TiTaC2 in R-3m, partner: TiN(001), face: (1 0 4) by a learned potential, on a structure that it relaxed and DFT didn't → adhesion energy per unit area on TiN(001) from a machine-learned interatomic potential (geometry optimized with the same potential, not DFT) 3.78 J/m2